Calculated properties

The (010) surface of AuSnSbTe3 (P21/m) (4.3 Å film) was studied in DFT (PBEsol), where its mean nearest-neighbour (NN) spacing equals 2.754 Å, its distance between the top and bottom atomic planes of the slab equals 3.128 Å and its closest atom–atom distance equals 2.668 Å.
Within MACE-MPA-0+D3(BJ) (machine-learned potential), Cd-site Mn (site 1 of 5) in Cd$_5$HgS$_3$Se$_3$ (P3m1) (1 in 15) is found to have a substitution energy E$_{sub}$ of 0.07 eV.
Within PET-OMAD-S (machine-learned potential), Ta$_2$Ti$_2$Cu$_3$ (P3m1) is found to have a Hill-averaged shear modulus G$_H$ of 70.57 GPa, a Young's modulus (Voigt–Reuss–Hill average) of 183.7 GPa, a Γ-point frequency of the computational cell's topmost phonon branch of 317.3 cm⁻¹, a ΔH$_{mix}$ relative to Ta$_4$Cu$_3$ (P6/mmm) and Ti$_4$Cu$_3$ (P6/mmm) of -11.95 meV atom⁻¹, a Poisson's ratio (Voigt–Reuss–Hill average) of 0.302 and a v$_L$ (polycrystal) of 4.819 km/s.
Within PET-MAD-S 1.6 (machine-learned potential), Lu4Al3GaC4 (Cm) is found to have a polycrystalline shear wave velocity of 3.394 km/s and a Debye temperature from elastic wave velocities of 449.0 K.